Calculated properties

CaGeO3 wollastonite (space group P-1)
functional: DFT (r2SCAN)
magnetic moment: 0.0 μB/atom

P3TbZn3 (space group P63/mmc)
functional: DFT (r2SCAN)
remark: 4f moments left out
magnetic moment: 0.0 μB/atom

SrAg2In5 (space group Immm)
functional: DFT (r2SCAN)
magnetic moment: 0.0 μB/atom

CoF4Tl2 (space group I4/mmm)
functional: DFT (r2SCAN)
magnetic moment: 0.0 μB/atom

Fe5Ge2 (space group R-3m)
functional: DFT (r2SCAN)
magnetic moment: 1.8 μB/atom

Ga2Rh2Sr (space group Fddd)
functional: DFT (PBEsol)
magnetic moment: 0.0 μB/atom

La2CuO4 (space group Cmce)
functional: DFT (r2SCAN)
magnetic moment: 0.0 μB/atom

Ge8Mg3Y7 (space group P21)
functional: DFT (r2SCAN)
magnetic moment: 0.0 μB/atom

CoFe4Ga2 (space group R-3m)
functional: DFT (r2SCAN)
magnetic moment: 1.6 μB/atom

B4HfTa2 (space group Immm)
functional: DFT (r2SCAN)
magnetic moment: 0.0 μB/atom

CuInO3SSr2 (space group P4/nmm)
functional: DFT (r2SCAN)
magnetic moment: 0.0 μB/atom

FInO (space group Pmn21)
functional: hybrid DFT (HSE06)
magnetic moment: 0.0 μB/atom

Sc6FeAs2 (space group P-62m)
functional: DFT (r2SCAN)
magnetic moment: 0.1 μB/atom

BHf2Pb (space group P63/mmc)
functional: DFT (r2SCAN)
magnetic moment: 0.0 μB/atom

SrCuBi (space group P63/mmc)
functional: r2SCAN+rVV10
magnetic moment: 0.0 μB/atom

Cs3GeSe3 (space group C2/m)
functional: DFT (r2SCAN)
magnetic moment: 0.0 μB/atom